Simulation summary

According to rev-vdW-DF2, trigonal Si8C7Ge (space group P3m1, No. 156) (at p = 4 GPa) has an electronic DOS in a window of about ±0.4 eV centered on the Fermi energy of 0.109 states/eV per atom. According to PBEsol, Fe3Co2Cu7 (space group P-4m2) (at 8 GPa) has an electronic DOS in a window of about ±0.4 eV centered on the Fermi energy of 0.868 states/eV per atom, an electron spin polarization in an energy window around E_F of -61.34 % and a largest single-site spin moment (m_max) of 2.536 Bohr magnetons. At the r2SCAN level, monoclinic TaPt7Si8 (space group Pm, No. 6) shows an electronic DOS in a window of about ±0.4 eV centered on the Fermi energy of 0.286 states/eV per atom. At the PW91 level, hexagonal Ti5Sn3 (space group P6_3/mcm, No. 193) ((0001) biaxial strain, ε = -2.4%) shows an electronic DOS in a window of about ±0.4 eV centered on the Fermi energy of 0.963 states/eV per atom. According to r2SCAN, Ta5NbN6 (space group Cm) (+1% uniaxial strain along [100]) (remark: doubtful) has an electronic DOS in a window of about ±0.4 eV centered on the Fermi energy of 0.102 states/eV per atom. According to PBEsol, monoclinic Ag2CuO3 (space group C2/c, No. 15) has an electronic DOS in a window of about ±0.4 eV centered on the Fermi energy of 0.493 states/eV per atom. According to r2SCAN+rVV10, monoclinic WRu3O8 (space group P2/m, No. 10) ((001) biaxial strain, ε = +4.5%) (remark: doubtful: the average over energy may be far from the value at the Fermi level itself, and can even change the other way) has an electronic DOS in a window of about ±0.4 eV centered on the Fermi energy of 0.594 states/eV per atom. According to PW91, trigonal ZrTaC2 (space group P3m1, No. 156) has an electronic DOS in a window of about ±0.4 eV centered on the Fermi energy of 0.266 states/eV per atom.